DFT results

PBEsol gives MnCoP₂ in Pmn2₁, orthorhombic (remark: doubtful) a DOS within ~0.2 eV of EF of 0.235 states/eV per atom.
r²SCAN predicts that the (111) surface of Ni in Fm-3m (4.0 Å film) has a DOS within ~0.2 eV of EF of 1.205 states/eV per atom, a spin polarization near the Fermi level of -76.13 % and a maximum spin magnetic moment on a single atom of 0.823 Bohr magnetons.
PBE gives the (1 1 1) facet of NiAs₂ in Fm-3m, cubic (10.2 Å thick film) a DOS within ~0.2 eV of EF of 0.454 states/eV per atom.
RPBE predicts that the (1 1 0) facet of B2 RuAl (10.6 Å thick film) has a DOS within ~0.2 eV of EF of 0.965 states/eV per atom.
PBEsol gives the (1 0 0) facet of Rh₂LaB₂C in I4/mmm, tetragonal (5.8 Å thick film) a DOS within ~0.2 eV of EF of 0.404 states/eV per atom.
PBE gives the (0 0 1) facet of MnP-type ZrTe in Pnma, orthorhombic (7.0 Å thick film) a DOS within ~0.2 eV of EF of 0.910 states/eV per atom.
PBE predicts that the (1 1 0) facet of ordered W₀.₅Mo₀.₅Ge₀.₅Si₁.₅ in P4mm, tetragonal (9.2 Å thick film) has a DOS within ~0.2 eV of EF of 0.518 states/eV per atom.
PBEsol predicts that the (1 0 0) facet of CdAg₃ in Pnnm, orthorhombic (10.0 Å thick film) has a DOS within ~0.2 eV of EF of 0.393 states/eV per atom.
WC gives the (1 1 0) facet of PbGe in F-43m, cubic (9.1 Å thick film) (remark: doubtful) a DOS within ~0.2 eV of EF of 0.203 states/eV per atom.
PBEsol predicts that the (11-20) facet of TaZrC₂ in R-3m, rhombohedral (6.4 Å thick film) has a DOS within ~0.2 eV of EF of 0.447 states/eV per atom.
PW91 gives a (100) film of LiAl3 (about 10 Å thick, with Mg for the outermost Al) a DOS within ~0.2 eV of EF of 0.417 states/eV per atom.
r²SCAN predicts that a nanosheet of Ge₂Al₂S₅ in P-3m1, trigonal (2 monolayers) (remark: doubtful) has a DOS within ~0.2 eV of EF of 0.025 states/eV per atom.
PBE predicts that NiFeB₂ in Pmn2₁, orthorhombic (remark: doubtful) has a DOS within ~0.2 eV of EF of 0.273 states/eV per atom.
r²SCAN gives Al₃Ni₂Co in P-3m1, trigonal a DOS within ~0.2 eV of EF of 0.640 states/eV per atom.
PBE gives the (10-10) facet of CoMnS₂ in P-3m1, trigonal (11.3 Å thick film) (remark: doubtful) a DOS within ~0.2 eV of EF of 0.614 states/eV per atom, a spin polarization near the Fermi level of 19.69 % and a maximum spin magnetic moment on a single atom of 2.635 Bohr magnetons.
PBE gives the (0 0 1) facet of NiLiO₂ in I4₁/amd, tetragonal (8.3 Å thick film) a DOS within ~0.2 eV of EF of 0.481 states/eV per atom.